{"compound": "CaYAgIn", "space_group": "#216", "system": "Pb substituting for In (Pb_In), 1 in 8", "method": "HSE06", "remark": "doubtful: it includes the strain energy of another functional's geometry", "substitution energy [eV]": -0.4}
{"compound": "Pd5Ag2Te", "space_group": "#107", "system": "Br substituting for Te (Br_Te), 1 in 4", "method": "r2SCAN", "substitution energy [eV]": 1.7}
{"compound": "FeNiSe4", "space_group": "C2/m", "system": "Mn substituting for Ni, 1 in 6", "method": "r2SCAN", "remark": "doubtful: it includes the strain energy of another functional's geometry", "substitution energy [eV]": -0.9}
{"compound": "Fe3Si", "space_group": "Fm-3m", "system": "Na substituting for Fe (next to 4 Fe and 4 Si), 1 in 24", "method": "PBEsol", "substitution energy [eV]": 3.7}
{"compound": "Hg6SeTe5", "space_group": "#3", "system": "As substituting for Te (As_Te) (site 1 of 3), 1 in 10", "method": "PBEsol", "substitution energy [eV]": 0.8}
{"compound": "InGa2Al3As6", "space_group": "R3", "system": "P substituting for As (site 2 of 4), 1 in 24", "method": "HSE06", "remark": "doubtful: it includes the strain energy of another functional's geometry", "substitution energy [eV]": -0.1}
{"compound": "Zr2PdNiCu2In2", "space_group": "#115", "system": "Co substituting for Cu (Co_Cu) (site 2 of 2), 1 in 8", "method": "r2SCAN", "substitution energy [eV]": 0.0}
{"compound": "TaPd2", "space_group": "Immm", "system": "V substituting for Pd, 1 in 18", "method": "r2SCAN", "substitution energy [eV]": 1.4}
{"compound": "Ag3NbSe2Te2", "space_group": "#35", "system": "Pb substituting for Ag (Pb_Ag) (site 2 of 2), 1 in 12", "method": "r²SCAN+rVV10", "remark": "doubtful: it includes the strain energy of another functional's geometry", "substitution energy [eV]": 0.9}
{"compound": "HgAl2Po4", "space_group": "#82", "system": "Te substituting for Po (Te_Po), 1 in 20", "method": "r²SCAN+D4", "remark": "doubtful: it includes the strain energy of another functional's geometry", "substitution energy [eV]": -0.4}
{"compound": "SrPdIn4", "space_group": "P21/m", "system": "Au substituting for Pd, 1 in 4", "method": "PBEsol", "remark": "doubtful", "substitution energy [eV]": 0.4}
{"compound": "Fe6Si", "space_group": "#166", "system": "Cr substituting for Fe (Cr_Fe) (next to 8 Fe), 1 in 24", "method": "PET-OMat-S (machine-learned potential)", "substitution energy [eV]": 0.3}
{"compound": "Sc4IrZn3", "space_group": "#123", "system": "Ta substituting for Sc (Ta_Sc), 1 in 16", "method": "PET-OMAD-S (machine-learned potential)", "substitution energy [eV]": 1.3}
{"compound": "BaSiP2O8", "space_group": "#12", "system": "Br substituting for O (Br_O) (4-fold site), 1 in 24", "method": "HSE06", "remark": "doubtful: two programs disagree under PBEsol", "substitution energy [eV]": 5.3}
{"compound": "YAg7Al5", "space_group": "#5", "system": "Ga substituting for Al (Ga_Al) (next to 6 Ag and 4 Al), 1 in 10", "method": "PBEsol", "substitution energy [eV]": 0.1}
{"compound": "weberite-type Na2Te2O7", "system": "Ag substituting for Na (Ag_Na) (site 1 of 2), 1 in 8", "method": "r²SCAN+D3(BJ)", "substitution energy [eV]": 3.5}